Simulation summary

Compound & Space group & Functional & Permittivity at 633 nm (ε1) & Permittivity at 633 nm (ε2) \\
\hline
Hf$_4$Ni$_2$AsP & Pm, No. 6 & r2SCAN meta-GGA & 2.9 & 15 \\
Sc$_2$Pt$_2$GeSi$_3$ & Cm, No. 8 & r2SCAN meta-GGA & 6.7 & 23 \\
FeZn13 & C2/m & r2SCAN meta-GGA & -5.0 & 44 \\
La$_2$Pd$_8$As & Amm2, No. 38 & r2SCAN meta-GGA & -2.7 & 25 \\
Ba$_4$Cu$_3$Au & Pmm2, No. 25 & r2SCAN meta-GGA & -5.9 & 11 \\
YFe & R$\bar{3}$m, No. 166 & r2SCAN+rVV10 & 5.7 & 18 \\
Sc4GaPSe2 & P2/m & r2SCAN meta-GGA & 3.4 & 11 \\
Sr$_2$Cu$_3$AgP$_4$ & P$\bar{4}$m2, No. 115 & r2SCAN meta-GGA & 1.7 & 4.6 \\
CaHfPd6 & P4/mmm & r2SCAN meta-GGA & 20 & 23 \\
ScNiAl$_5$ & P4/mmm, No. 123 & r2SCAN meta-GGA & 9.4 & 29 \\
ThCr2Si2-type SrCo$_2$Si$_2$ & I4/mmm, No. 139 & r2SCAN meta-GGA & 3.3 & 13 \\
Ca$_2$RuGaN & P4/mmm, No. 123 & r2SCAN meta-GGA & -11 & 16 \\
Ca$_5$Ir$_2$Bi & I4/mcm, No. 140 & r2SCAN meta-GGA & 3.8 & 10 \\
LuPdGa2 & Cmcm & r2SCAN meta-GGA & -2.8 & 19 \\
TiNbCu2Sn4 & P4mm & r2SCAN meta-GGA & 9.0 & 31 \\
Nb5Rh4Pt & P4/mmm & r2SCAN meta-GGA & -2.4 & 36 \\
Mg2PdBi & Pmma & r2SCAN meta-GGA & -9.7 & 11 \\
Mg$_5$In$_6$Ga & Immm, No. 71 & r2SCAN meta-GGA & -37 & 23 \\
Sr$_3$Zn$_4$Ga$_4$ & Immm, No. 71 & r2SCAN meta-GGA & -6.0 & 14 \\
Ba$_2$LaF$_8$ & Immm, No. 71 & r2SCAN meta-GGA & 1.6 & 0.33 \\
La$_3$Cu$_3$Ga$_2$ & Cmcm, No. 63 & r2SCAN meta-GGA & -4.9 & 18 \\
YRuPtGe$_2$ & I$\bar{4}$m2, No. 119 & r2SCAN meta-GGA & -0.53 & 21 \\
Hf$_2$NiAl$_8$ & P4/mmm, No. 123 & r2SCAN meta-GGA & 0.82 & 18 \\
LaPt$_4$Ga$_2$Al & R$\bar{3}$m, No. 166 & r2SCAN meta-GGA & -10 & 19 \\